DFT results

SiO2(101) (α-cristobalite, single SiOH: 4.9 nm⁻²), I atom (bonded to Hf; one of 4 alike) of intact adsorbed HfI4, areal coverage of 0.61 per square nanometer
functional: HSE06 ΔSCF on r2SCAN+rVV10 geometries
remark: not checked against measurements
E_B(I 3d5/2) − E_B(I 3d5/2, I bonded to Hf in HfI4 gas): -1.08 eV

hydroxylated α-Al2O3(0001) slab carrying 15.3 bridging OH groups per square nanometer of surface, I atom (bonded to Zr; accepting 2 H bonds from O; one of 4 alike) of intact adsorbed ZrI4, areal coverage of 0.73 per square nanometer
functional: r2SCAN ΔSCF on r2SCAN+rVV10 geometries
remark: not checked against measurements
E_B(I 3d5/2) − E_B(I 3d5/2, I bonded to Zr in ZrI4 gas): -3.36 eV
I 3d5/2 initial-state shift vs. Zr-bound I in ZrI4(g): -2.54 eV
final-state term of ΔBE(I 3d5/2) vs. gas-phase ZrI4 (reference I bonded to Zr): -0.82 eV

hydroxylated monoclinic HfO2(-111), with 2.3 terminal OH and 2.3 bridging OH per nm², I atom (in HHfI2O; bonded to Hf, and to Hf of the surface; accepting an H bond from O) of the adsorbed product of the step O-HfI3* + H2O → O-HfI2(OH)* + HI (earlier: HfI4 binds at O-H and loses I as HI), coverage 0.76 per nm²
functional: PBEsol ΔSCF on r2SCAN+rVV10 geometries
remark: not checked against measurements; the product may have lower forms
E_B(I 3d5/2) − E_B(I 3d5/2, I bonded to Hf in HfI4 gas): -2.00 eV

Si(100)-(2×1), with one Cl on each dimer atom, I atom (in H2ISi; bonded to Si) of reacted SiH2I2 (split into ClH2ISi (with Cl from the slab, with no bond to the surface) and I (on Si)), coverage 0.85 per nm²
functional: r2SCAN ΔSCF on r2SCAN+rVV10 geometries
remark: not checked against measurements; other products may be lower
E_B(I 3d5/2) − E_B(I 3d5/2, I bonded to Si in SiH2I2 gas): -0.74 eV
I 3d5/2 initial-state shift vs. Si-bound I in SiH2I2(g): 0.24 eV
final-state term of ΔBE(I 3d5/2) vs. gas-phase SiH2I2 (reference I bonded to Si): -0.98 eV

Cu(111) (clean surface), I atom (bonded to 3 Cu of the surface) of reacted SiH2I2 (split into H2ISi (on Cu) and I (on Cu)), areal coverage of 1.14 per square nanometer
functional: r2SCAN ΔSCF on r2SCAN+rVV10 geometries
remark: not checked against measurements; other products may be lower
I 3d5/2 binding energy shift relative to I bonded to Si in gas-phase SiH2I2 (work function of the adsorbate-free surface added): -2.40 eV
I 3d5/2 CLS in the initial-state approximation, relative to I bonded to Si in gas-phase SiH2I2, after addition of the adsorbate-free slab's work function: 0.55 eV
I 3d5/2 final-state shift (screening part only) vs. Si-bonded I in SiH2I2(g), after adding the adsorbate-free surface work function: -2.95 eV